DFT results

Sr3Ca3SnSi2 [P-62c] by PBEsol -> energy of mixing from SrCaSn and SrCaSi in the P-62m structure 8.389 meV/atom
Sr6Ca6SnSi5 [P-6] by HSE06 (remark: doubtful: it includes the strain energy of another functional's geometry) -> energy of mixing from SrCaSn and SrCaSi in the P-62m structure 6.676 meV/atom